Q: What does r²SCAN give for SrCaMg2Hg4Al4 (space group C2/m)?
A: The Ca–neighbour distance averaged over the 14 closest atoms is 3.445 angstrom and the Sr–neighbour distance averaged over the 14 closest atoms is 3.465 angstrom.